Simulation summary

[PBE+D3(BJ)] tetragonal MoAs2 (molybdenum diarsenide) (I4/mmm, No. 139): electronic DOS in a window of about ±0.2 eV centered on the Fermi energy = 0.677 states/eV per atom, mean magnitude of the group velocity on the Fermi surface = 5.567 10⁵ m/s
[PBEsol] tetragonal BiO2 (dibismuth tetroxide) (P42/mnm, No. 136): electronic DOS in a window of about ±0.2 eV centered on the Fermi energy = 0.375 states/eV per atom
[PBE] hexagonal VPBr (P-6m2, No. 187), using the TaPBr cell parameters: electronic DOS in a window of about ±0.2 eV centered on the Fermi energy = 0.940 states/eV per atom
[r2SCAN+D3(BJ)] trigonal ReTaS2Te2 (P3m1, No. 156): electronic DOS in a window of about ±0.2 eV centered on the Fermi energy = 0.757 states/eV per atom
[r2SCAN] tetragonal NiCoHfSi2 (I-4m2, No. 119): electronic DOS in a window of about ±0.2 eV centered on the Fermi energy = 0.397 states/eV per atom, electron spin polarization in an energy window around EF = 4.03 %, maximum local spin moment = 0.841 μ_B
[PBE] B2 MgAu (Pm-3m, No. 221): electronic DOS in a window of about ±0.2 eV centered on the Fermi energy = 0.269 states/eV per atom, mean magnitude of the group velocity on the Fermi surface = 13.49 10⁵ m/s
[rev-vdW-DF2] hexagonal InB3N2P2 (P-6m2, No. 187): electronic DOS in a window of about ±0.2 eV centered on the Fermi energy = 0.069 states/eV per atom
[PW91] hexagonal PtIr3Cu6 (P-6m2, No. 187): electronic DOS in a window of about ±0.2 eV centered on the Fermi energy = 0.936 states/eV per atom
[PBEsol] rhombohedral NbTiCSi (R3m, No. 160), using the HfNbCSi cell parameters: electronic DOS in a window of about ±0.2 eV centered on the Fermi energy = 0.697 states/eV per atom, mean magnitude of the group velocity on the Fermi surface = 3.609 10⁵ m/s
[LDA] Au3Zn3Ga2 (Amm2), on the lattice of Cd3Zn3Ga2 (remark: doubtful): electronic DOS in a window of about ±0.2 eV centered on the Fermi energy = 0.265 states/eV per atom
[WC] hexagonal VHfS4 (P-6m2, No. 187): electronic DOS in a window of about ±0.2 eV centered on the Fermi energy = 0.337 states/eV per atom, electron spin polarization in an energy window around EF = -52.89 %, maximum local spin moment = 0.807 μ_B
[PBEsol] cubic GaIr3 (Pm-3m, No. 221): electronic DOS in a window of about ±0.2 eV centered on the Fermi energy = 1.121 states/eV per atom, mean magnitude of the group velocity on the Fermi surface = 3.033 10⁵ m/s, G_VRH = 97.46 GPa, VRH Young's modulus = 264.5 GPa, second-order elastic constant C11 = 377.5 GPa, second-order elastic constant C12 = 274.3 GPa
[r2SCAN+SOC] trigonal InBNSb (P3m1, No. 156): electronic DOS in a window of about ±0.2 eV centered on the Fermi energy = 0.111 states/eV per atom
[MS2] orthorhombic BiSbS3 (Immm, No. 71): electronic DOS in a window of about ±0.2 eV centered on the Fermi energy = 0.293 states/eV per atom
[PBE] trigonal NbSbI (P3m1, No. 156), using the NbAsI cell parameters: electronic DOS in a window of about ±0.2 eV centered on the Fermi energy = 0.762 states/eV per atom, mean magnitude of the group velocity on the Fermi surface = 3.951 10⁵ m/s
[r2SCAN] monoclinic CrVTi4C4 (C2/m, No. 12), under biaxial strain of -2.4% in the (001) plane: electronic DOS in a window of about ±0.2 eV centered on the Fermi energy = 0.502 states/eV per atom
[revPBE] tetragonal EuSi2 (europium disilicide) (I41/amd, No. 141) (remark: doubtful): electronic DOS in a window of about ±0.2 eV centered on the Fermi energy = 0.567 states/eV per atom, electron spin polarization in an energy window around EF = 51.95 %
[rVV10] orthorhombic VTa2C3 (Immm, No. 71), under biaxial strain of -2.4% in the (100) plane: electronic DOS in a window of about ±0.2 eV centered on the Fermi energy = 0.425 states/eV per atom
[PBEsol] cubic PbInPtLi (F-43m, No. 216): electronic DOS in a window of about ±0.2 eV centered on the Fermi energy = 0.326 states/eV per atom, mean magnitude of the group velocity on the Fermi surface = 8.586 10⁵ m/s
[WC] orthorhombic WTi (Cmmm, No. 65), (010) biaxial strain, ε∥ = +1.6%, ε⊥ = 0: electronic DOS in a window of about ±0.2 eV centered on the Fermi energy = 1.464 states/eV per atom, mean magnitude of the group velocity on the Fermi surface = 3.817 10⁵ m/s
[LDA] MoPtSe4 (P-6m2): electronic DOS in a window of about ±0.2 eV centered on the Fermi energy = 0.530 states/eV per atom
[BLYP] orthorhombic ordered Sn0.4Ge0.2Si0.4 (Imm2, No. 44): electronic DOS in a window of about ±0.2 eV centered on the Fermi energy = 0.060 states/eV per atom
[LDA] AlB2-type hafnium diboride, under biaxial strain of +2.4% in the (0001) plane: electronic DOS in a window of about ±0.2 eV centered on the Fermi energy = 0.109 states/eV per atom, strain energy Es = 20.67 meV atom⁻¹, average in-plane stress (σxx + σyy)/2 (tensile > 0) = 14.06 GPa
[WC] tetragonal Al5Mg2 (I4/mmm, No. 139): electronic DOS in a window of about ±0.2 eV centered on the Fermi energy = 0.392 states/eV per atom